Calculated properties

| Crystal | Symmetry | Theory | Density of states N(E) averaged over approximately EF ± 0.4 eV [states/eV per atom] | Electron spin polarization in an energy window around EF [%] | Largest atomic spin magnetic moment [Bohr magnetons] |
|---|---|---|---|---|---|
| CoPt₁₂Pd₃ | #123 | DFT (PBEsol) | 1.427 | -11.89 | 2.051 |